Relaxed structures from a DFT study of the gas-phase protolysis Ru(MeCp)2 + HCOOH → Ru(HCOO)(MeCp) + MeCpH; MeCpH: 1-methylcyclopentadiene

They can include metastable forms and fragments. Learned potentials proposed many of the starting structures.

A free molecule (7 C, 8 H, 2 O and 1 Ru atoms, singlet), relaxed in ωB97X-D3(BJ):
18
pbc="F F F"
Ru 0.43 0.592 0.532
C -1.199 -0.721 -1.872
H -2.021 0.004 -1.785
H -0.49 -0.354 -2.628
H -1.619 -1.676 -2.229
C -0.516 -0.91 -0.551
C -1.132 -0.807 0.748
H -2.17 -0.534 0.937
C -0.13 -1.042 1.732
H -0.268 -0.994 2.812
C 1.109 -1.331 1.051
H 2.066 -1.537 1.528
C 0.865 -1.271 -0.351
H 1.604 -1.412 -1.14
O -0.197 2.641 0.848
C 0.875 3.033 0.301
H 1.089 4.119 0.229
O 1.705 2.199 -0.162

The reactants' complex (13 C, 16 H, 2 O and 1 Ru atoms, singlet), relaxed in ωB97X-D3(BJ):
32
pbc="F F F"
Ru 0.57 0.369 0.448
C -2.51 1.442 0.003
H -2.808 0.531 -0.536
H -2.779 1.32 1.063
H -3.096 2.284 -0.4
C -1.039 1.695 -0.153
C -0.183 2.366 0.782
H -0.488 2.747 1.756
C 1.13 2.454 0.218
H 2 2.914 0.684
C 1.094 1.838 -1.072
H 1.929 1.761 -1.768
C -0.244 1.371 -1.3
H -0.613 0.865 -2.192
C -1.735 -1.683 1.594
H -1.872 -2.646 2.113
H -2.245 -1.745 0.622
H -2.228 -0.903 2.193
C -0.277 -1.38 1.412
C 0.542 -1.799 0.314
H 0.187 -2.366 -0.547
C 1.887 -1.362 0.557
H 2.749 -1.547 -0.084
C 1.904 -0.671 1.808
H 2.777 -0.222 2.281
C 0.573 -0.683 2.334
H 0.254 -0.242 3.278
O -0.401 -1.691 -3.139
C 0.762 -1.548 -3.418
H 1.223 -1.913 -4.359
O 1.678 -0.94 -2.662
H 1.259 -0.619 -1.828
